Simulation summary

When KTaO3 (Pm-3m, No. 221) (+1.2% shear deformation between [001] and [110]) is calculated with rev-vdW-DF2, the total energy per atom referenced to zero strain is 0.585 meV atom⁻¹ and the shear stress component is 1.201 GPa. We ran PET-MAD-S 1.6 (machine-learned potential) on ordered Mg0.6Zn0.4Se0.4Te0.6 (R3m, No. 160) (under biaxial strain of +3% in the (10-10) plane, other dimensions fixed) and found that its total energy per atom referenced to zero strain is 15.60 meV atom⁻¹ and its mean in-plane stress (negative in compression) is 2.711 GPa.